First-principles data

Task: estimate the PBEsol result for the (100) NbTiGe2Si2 surface in C2 (4.3 Å thin film) (remark: doubtful: it includes the strain energy of another functional's geometry).
Answer: surface formation energy 1.6 J/m2

Q: What does PET-OMat-S (machine-learned potential) give for the (001) intermetallic Fe2Co3 surface in I4/mmm (21.3 Å thin film)?
A: The surface formation energy is 2.6 J/m2.